Calculated properties

When the gas-phase oxidative addition Rh(EtCp) + HF → RhH(EtCp)F is calculated with ωB97X-D3(BJ), the F-H distance (broken bond, in the product) is 2.42 Å, the F-H Mayer bond order (broken bond, in the product) is 0.00, the Rh-F distance (new bond in the product) is 1.93 Å, the Rh-F Mayer bond order (new bond in the product) is 0.62, the Rh-H distance (new bond in the product) is 1.56 Å and the Rh-H Mayer bond order (new bond in the product) is 0.92.